DFT results

Compound, Space group, Functional, Remark, Result
PtScMg, "Cmcm, orthorhombic", BEEF-vdW, without LO-TO splitting, top zone-centre optical mode 369 cm^-1
Mg5Se4Te, "R3m, rhombohedral", DFT-r2SCAN, -, mh* (harmonic average over directions) 0.537 mₑ